First-principles data

CaB<sub>2</sub>O<sub>4</sub>(001) [Pbcn]/ZnTe(110) [F-43m] junction; r2SCAN+rVV10 with HSE06 band edges; VBM of CaB<sub>2</sub>O<sub>4</sub> relative to ZnTe -2.91 eV; CBM of CaB<sub>2</sub>O<sub>4</sub> relative to ZnTe 2.27 eV
I4/mmm CaO2(001) on Fm-3m K2SnCl6(100); r2SCAN+rVV10 with HSE06 band edges; VBM of CaO<sub>2</sub> relative to K<sub>2</sub>SnCl<sub>6</sub> 0.64 eV; CBM of CaO<sub>2</sub> relative to K<sub>2</sub>SnCl<sub>6</sub> 2.06 eV
Pb<sub>2</sub>ZrTiO<sub>6</sub>(110) [I4mm] [perovskite (100)]/ZnCr<sub>2</sub>O<sub>4</sub>(100) [Fd-3m] junction; r2SCAN+rVV10 with HSE06 band edges; VBM of Pb<sub>2</sub>ZrTiO<sub>6</sub> relative to ZnCr<sub>2</sub>O<sub>4</sub> 0.35 eV
I4/mmm Ba2ZrS4(110) on P63/mmc MoSe2(0001); r2SCAN+rVV10 with HSE06 band edges; VBM of Ba<sub>2</sub>ZrS<sub>4</sub> relative to MoSe<sub>2</sub> -0.76 eV; CBM of Ba<sub>2</sub>ZrS<sub>4</sub> relative to MoSe<sub>2</sub> -0.80 eV
ZnTe(100) [F-43m]/SrMg<sub>2</sub>As<sub>2</sub>(10-11) [P-3m1] junction; r2SCAN+rVV10 with HSE06 band edges; VBM of ZnTe relative to SrMg<sub>2</sub>As<sub>2</sub> 0.06 eV; CBM of ZnTe relative to SrMg<sub>2</sub>As<sub>2</sub> 0.24 eV
Fm-3m HfO2(111) on P63mc GaN(10-10); r2SCAN+rVV10 with HSE06 band edges; VBM of HfO<sub>2</sub> relative to GaN -1.51 eV; CBM of HfO<sub>2</sub> relative to GaN 0.72 eV; vs expt.: the interface of GaN with HfO2: valence band offset = 0.3 eV (in size), conduction band offset = 2.5 eV (HfO2's edge is the higher, plasma oxidation of Hf, XPS)
Cmc21 SrBi2Ta2O9(100) on F-43m BeTe(100); r2SCAN+rVV10 with HSE06 band edges; VBM of SrBi<sub>2</sub>Ta<sub>2</sub>O<sub>9</sub> relative to BeTe -3.32 eV; CBM of SrBi<sub>2</sub>Ta<sub>2</sub>O<sub>9</sub> relative to BeTe -1.97 eV
CuBr(100) [F-43m]/ZnSnP<sub>2</sub>(100) [I-42d] junction, fit 2; r2SCAN+rVV10 with dielectric-dependent hybrid r2SCAN band edges (remark: not checked against measurements); VBM of CuBr relative to ZnSnP<sub>2</sub> -0.16 eV; CBM of CuBr relative to ZnSnP<sub>2</sub> 0.73 eV
Ga<sub>2</sub>AsP(112) [P-4m2] [zincblende (110)]/InGaP<sub>2</sub>(100) [P-4m2] [zincblende (110)] junction, fit 4; HSE06 (remark: not checked against measurements); VBM of Ga<sub>2</sub>AsP relative to InGaP<sub>2</sub> 0.14 eV; CBM of Ga<sub>2</sub>AsP relative to InGaP<sub>2</sub> 0.11 eV
BeO(0001)A [P6<sub>3</sub>mc]/YFeO<sub>3</sub>(110) [Pnma] junction; r2SCAN+rVV10 with HSE06 band edges; VBM of BeO relative to YFeO<sub>3</sub> -3.18 eV; CBM of BeO relative to YFeO<sub>3</sub> 2.78 eV
Al<sub>2</sub>O<sub>3</sub>(11-23) [R-3c]/Ba<sub>4</sub>Sb<sub>2</sub>O(001) [I4/mmm] junction; r2SCAN+rVV10 with HSE06 band edges; VBM of Al<sub>2</sub>O<sub>3</sub> relative to Ba<sub>4</sub>Sb<sub>2</sub>O -4.38 eV; CBM of Al<sub>2</sub>O<sub>3</sub> relative to Ba<sub>4</sub>Sb<sub>2</sub>O 2.86 eV
GaN(100) [F-43m]/BP(100) [F-43m] junction, fit 2; r2SCAN+rVV10 with dielectric-dependent hybrid r2SCAN band edges; VBM of GaN relative to BP -2.24 eV
Pm-3m SrTiO3(110) on Fd-3m La2Hf2O7(110); r2SCAN+rVV10 with HSE06 band edges; VBM of SrTiO<sub>3</sub> relative to La<sub>2</sub>Hf<sub>2</sub>O<sub>7</sub> -0.04 eV; CBM of SrTiO<sub>3</sub> relative to La<sub>2</sub>Hf<sub>2</sub>O<sub>7</sub> -2.61 eV
Ga<sub>2</sub>O<sub>3</sub>(100) [C2/m]/CaGa<sub>4</sub>O<sub>7</sub>(100) [C2/c] junction; r2SCAN+rVV10 with HSE06 band edges; VBM of Ga<sub>2</sub>O<sub>3</sub> relative to CaGa<sub>4</sub>O<sub>7</sub> -0.76 eV; CBM of Ga<sub>2</sub>O<sub>3</sub> relative to CaGa<sub>4</sub>O<sub>7</sub> -1.08 eV
Si<sub>3</sub>N<sub>4</sub>(10-10) [P6<sub>3</sub>/m]/BaSrTi<sub>2</sub>O<sub>6</sub>(100) [I4mm] [perovskite (110)] junction; r2SCAN+rVV10 with HSE06 band edges; VBM of Si<sub>3</sub>N<sub>4</sub> relative to BaSrTi<sub>2</sub>O<sub>6</sub> 1.29 eV; CBM of Si<sub>3</sub>N<sub>4</sub> relative to BaSrTi<sub>2</sub>O<sub>6</sub> 3.78 eV
AlGaAs<sub>2</sub>(112) [P-4m2] [zincblende (110)]/SiGe(110) [F-43m] junction, fit 2; HSE06 (remark: not checked against measurements); VBM of AlGaAs<sub>2</sub> relative to SiGe -0.60 eV; CBM of AlGaAs<sub>2</sub> relative to SiGe 0.14 eV
F-43m BeSe(110) on Ima2 Ca2Ga2O5(010); r2SCAN+rVV10 with HSE06 band edges; VBM of BeSe relative to Ca<sub>2</sub>Ga<sub>2</sub>O<sub>5</sub> 1.87 eV; CBM of BeSe relative to Ca<sub>2</sub>Ga<sub>2</sub>O<sub>5</sub> 1.20 eV
P-4m2 InGaP2(100) [zincblende (110)] on I-42d AgAlS2(101); r2SCAN+rVV10 with HSE06 band edges; VBM of InGaP<sub>2</sub> relative to AgAlS<sub>2</sub> 0.96 eV; CBM of InGaP<sub>2</sub> relative to AgAlS<sub>2</sub> -0.45 eV
BaCu<sub>2</sub>S<sub>2</sub>(001) [Pnma]/BaTe<sub>3</sub>(101) [P-42<sub>1</sub>m] junction; r2SCAN+rVV10 with HSE06 band edges; VBM of BaCu<sub>2</sub>S<sub>2</sub> relative to BaTe<sub>3</sub> 0.46 eV; CBM of BaCu<sub>2</sub>S<sub>2</sub> relative to BaTe<sub>3</sub> 1.11 eV
KMgF<sub>3</sub>(100) [Pm-3m]/LaOF(001) [P4/nmm] junction; r2SCAN+rVV10 with HSE06 band edges; VBM of KMgF<sub>3</sub> relative to LaOF -3.55 eV; CBM of KMgF<sub>3</sub> relative to LaOF -0.15 eV
AgI(100) [F-43m]/InGaSb<sub>2</sub>(001) [P-4m2] [zincblende (100)] junction, fit 4; HSE06 (remark: not checked against measurements); VBM of AgI relative to InGaSb<sub>2</sub> -0.82 eV; CBM of AgI relative to InGaSb<sub>2</sub> 1.34 eV
RbNdS<sub>2</sub>(10-14) [R-3m]/Rb<sub>2</sub>S(111) [Fm-3m] junction; r2SCAN+rVV10 with HSE06 band edges (remark: 4f levels left out); VBM of RbNdS<sub>2</sub> relative to Rb<sub>2</sub>S -0.22 eV; CBM of RbNdS<sub>2</sub> relative to Rb<sub>2</sub>S -0.11 eV
Si<sub>2</sub>N<sub>2</sub>O(110) [Cmc2<sub>1</sub>]/ZrO<sub>2</sub>(100) [Pca2<sub>1</sub>] junction; r2SCAN+rVV10 with HSE06 band edges; VBM of Si<sub>2</sub>N<sub>2</sub>O relative to ZrO<sub>2</sub> 1.38 eV; CBM of Si<sub>2</sub>N<sub>2</sub>O relative to ZrO<sub>2</sub> 2.53 eV
AlInP<sub>2</sub>(112) [P-4m2] [zincblende (110)]/MgGeAs<sub>2</sub>(110) [I-42d] junction; r2SCAN+rVV10 with HSE06 band edges (remark: not checked against measurements); VBM of AlInP<sub>2</sub> relative to MgGeAs<sub>2</sub> -0.35 eV; CBM of AlInP<sub>2</sub> relative to MgGeAs<sub>2</sub> 0.33 eV
Fd-3m C(100) on I4/mmm Ba2ZrS4(001); r2SCAN+rVV10 with HSE06 band edges; VBM of C relative to Ba<sub>2</sub>ZrS<sub>4</sub> 0.66 eV; CBM of C relative to Ba<sub>2</sub>ZrS<sub>4</sub> 4.61 eV
P63/mmc LaSeF(0001) on I4/mmm Sr4P2O(101); r2SCAN+rVV10 with HSE06 band edges; VBM of LaSeF relative to Sr<sub>4</sub>P<sub>2</sub>O -1.57 eV; CBM of LaSeF relative to Sr<sub>4</sub>P<sub>2</sub>O -1.02 eV
CdZnTe<sub>2</sub>(001) [P-4m2] [zincblende (100)]/ZnTe(100) [F-43m] junction, fit 2; r2SCAN+rVV10 (remark: not checked against measurements); VBM of CdZnTe<sub>2</sub> relative to ZnTe -0.05 eV; CBM of CdZnTe<sub>2</sub> relative to ZnTe -0.51 eV
InBr(010) [Cmcm]/MgSe<sub>2</sub>(100) [Pa-3] junction; r2SCAN+rVV10 with HSE06 band edges; VBM of InBr relative to MgSe<sub>2</sub> 1.16 eV; CBM of InBr relative to MgSe<sub>2</sub> -0.20 eV
Si(110) [Fd-3m]/AgGaS<sub>2</sub>(110) [I-42d] junction; r2SCAN+rVV10 with HSE06 band edges (remark: this method missed its lab check); VBM of Si relative to AgGaS<sub>2</sub> 1.07 eV; CBM of Si relative to AgGaS<sub>2</sub> -0.08 eV
C2/c BiVO4(010) on Fm-3m SrO(100); r2SCAN+rVV10 with HSE06 band edges; VBM of BiVO<sub>4</sub> relative to SrO 0.02 eV; CBM of BiVO<sub>4</sub> relative to SrO -1.62 eV
R3m BaTiO3(11-20) on Ia-3 La2O3(110); r2SCAN+rVV10 with HSE06 band edges; VBM of BaTiO<sub>3</sub> relative to La<sub>2</sub>O<sub>3</sub> -0.34 eV; CBM of BaTiO<sub>3</sub> relative to La<sub>2</sub>O<sub>3</sub> -1.58 eV
LiBr(110) [Fm-3m]/RuSb<sub>2</sub>(110) [Pnnm] junction; r2SCAN+rVV10 with HSE06 band edges; VBM of LiBr relative to RuSb<sub>2</sub> -2.43 eV; CBM of LiBr relative to RuSb<sub>2</sub> 3.18 eV